Calculated properties

| crystal | system | functional | remark | solute segregation energy at the as-cleaved fracture surface, no redistribution to more stable sites, relative to a substitutional site in bulk Rh (negative means attraction to the surface) [eV] |
|---|---|---|---|---|
| Co-doped Σ9 (114)[1-10] symmetric tilt grain boundary of fcc Rh | one segregated atom for every 1.23 nm² of boundary | r2SCAN | not checked against measurements; the host has moments that may be an artifact; the fracture surfaces are metastable | -0.19 |